The H interstitial (H_i) in Fe3 Pt1 [P4/mbm] was studied in r2SCAN meta-GGA, where its E_bind (single H interstitial) equals -0.18 eV, its ΔV_rel(H_i) equals 1.3 Å3, its change in total magnetization of the cell upon insertion of one H atom equals -0.66 μB and its loss of net moment upon insertion of a single hydrogen atom equals 0.66 μB.